Task: estimate the DFT (PBEsol) result for rhombohedral Pt3S4Se4 in #146 (remark: doubtful: the cell and its end members may not have kept one structure).
Answer: Pt3Se8–Pt3S8 mixing energy (R-3 endmembers as reference) 33.85 meV atom⁻¹